Simulation summary

Within DD-r2SCAN, the W_i defect in c-silicon (spin-polarized, total moment 1 μB at charge state +1 and 0 μB at charge state 0) (remark: such barriers missed their lab check, and real ones can be far lower) is found to have a Marcus capture barrier (electron capture at charge +1) of 1.57 eV and a Marcus capture barrier (hole capture at charge 0) of 0.18 eV.
Nb on Hf's site in monoclinic HfO2 (P21/c) (net spin 0 μB at charge +1 and 1 μB at charge 0) was studied in r²SCAN (remark: such barriers missed their lab check, and real ones can be far lower), where its Marcus capture barrier (electron capture at charge +1) equals 0.11 eV.